diamond cubic Si in Fd-3m, C on Si's site next to interstitial F, net spin 0 μB at charge +1 and 1 μB at charge 0; DD-r2SCAN (remark: one charge is never the lowest (negative U); from an extrapolated curve; such values missed their lab check); E(q = 0, R_eq of q = +1) − E(q = 0, R_eq of q = 0): 0.12 eV; Huang–Rhys factor S for relaxation in charge state 0 from the geometry of charge state +1: 5.0
monoclinic hafnia in P21/c, Si(Hf)–Si(Hf) complex, net spin moment: 0 μB for charge 0, 1 μB for charge -1; HSE (remark: one charge is never the lowest (negative U); such values missed their lab check); E(q = 0, R_eq of q = -1) − E(q = 0, R_eq of q = 0): 2.49 eV
4H-silicon carbide in P63mc, V(C)–P(Si) complex, on a hexagonal Si lattice site and a quasi-cubic C lattice site, total spin moment 1 μB in the 0 charge state and 0 μB in the -1 charge state; HISS (remark: such values missed their lab check); E(q = 0, R_eq of q = -1) − E(q = 0, R_eq of q = 0): 0.63 eV; Huang–Rhys factor S for relaxation in charge state 0 from the geometry of charge state -1: 19; effective phonon energy ħΩ in charge state 0, along the 0/-1 configuration coordinate: 29 meV; E(q = -1, R_eq of q = 0) − E(q = -1, R_eq of q = -1): 0.63 eV; Huang–Rhys factor S for relaxation in charge state -1 from the geometry of charge state 0: 15; effective phonon energy ħΩ in charge state -1, along the 0/-1 configuration coordinate: 38 meV